VFe3N in P4/mmm; DFT (PBEsol) (remark: doubtful); formation energy per atom -0.29 eV per atom
Ga5AlP3Sb3 in P3m1; DFT-LDA (remark: doubtful: it includes the strain energy of another functional's geometry); formation energy per atom -0.19 eV per atom
Li₂TaPO₆ in R3̄, #148; DFT-LDA (remark: doubtful: it includes the strain energy of another functional's geometry); formation energy per atom -2.72 eV per atom
Ti₅Cr₂N₇ in C2/m, #12, C2/m configuration, 33% heteroatomic pairs; r2SCAN meta-GGA (remark: doubtful: it includes the strain energy of another functional's geometry); formation energy per atom -1.60 eV per atom
In₄PbTe₃ in I4/mcm, #140; WC (remark: doubtful: it includes the strain energy of another functional's geometry); formation energy per atom -0.19 eV per atom
W₂MoGe₃Si₃ in I4mm, #107; DFT-LDA (remark: doubtful: it includes the strain energy of another functional's geometry); formation energy per atom -0.27 eV per atom
CaMnSb2 in I4/mmm; DFT-LDA (remark: not the ground state; doubtful: it includes the strain energy of another functional's geometry); formation energy per atom -0.31 eV per atom
defect chalcopyrite cadmium selenogallate; PET-OMAD-S (machine-learned potential); formation energy per atom -0.59 eV per atom
NiAs (nickel monoarsenide) in P6₃/mmc, #194, starting prototype: wurtzite; DFT (PBE); formation energy per atom -0.03 eV per atom [observed: formation enthalpy = -72 kJ/mol (hexagonal, 298 K)]
Mn₂CoNi in P4/mmm, #123; r2SCAN meta-GGA (remark: doubtful: it includes the strain energy of another functional's geometry); formation energy per atom -0.26 eV per atom
pyrochlore Ru₂Hg₂O₇; DFT (PBEsol) (remark: doubtful: it includes the strain energy of another functional's geometry); formation energy per atom -0.80 eV per atom
CsAsO2 in P63/mmc; DFT (PBEsol); formation energy per atom -0.98 eV per atom
WMoN₂ in P3̄m1, #164; PET-OMAD-S (machine-learned potential); formation energy per atom -0.51 eV per atom
Cr₇AgO₁₂ in Im3̄, #204; PBE+U; formation energy per atom -1.94 eV per atom
RbLaTiNbO₆ in F4̄3m, #216; SevenNet-0 (machine-learned potential); formation energy per atom -2.80 eV per atom
Sr₂ZrTiO₆ in Pmm2, #25; SevenNet-0 (machine-learned potential); formation energy per atom -3.19 eV per atom
BaSrHf₂O₆ in Fm3̄m, #225; WC; formation energy per atom -3.58 eV per atom
Si₃Ge₇ in R3m, #160; DFT (PBEsol); formation energy per atom 0.01 eV per atom
Sb₂Te₃ (diantimony tritelluride) in R3̄m, #166; SevenNet-l3i5+D3(BJ) (machine-learned potential); formation energy per atom -0.14 eV per atom [observed: formation enthalpy = -57 kJ/mol (trigonal)]
NbWTe₄ in P6̄m2, #187; r2SCAN meta-GGA (remark: doubtful: it includes the strain energy of another functional's geometry); formation energy per atom -0.28 eV per atom
NbPtS₄ in P2/m, #10; DFT-LDA; formation energy per atom -0.80 eV per atom
InGa₂AlO₆ in R3, #146; r2SCAN meta-GGA (remark: doubtful: it includes the strain energy of another functional's geometry); formation energy per atom -2.32 eV per atom
In₇GaWSe₇ in P3m1, #156; r2SCAN+rVV10; formation energy per atom -0.29 eV per atom
W2AlN3 in P3m1; rVV10+SOC (remark: doubtful: it includes the strain energy of another functional's geometry); formation energy per atom -0.50 eV per atom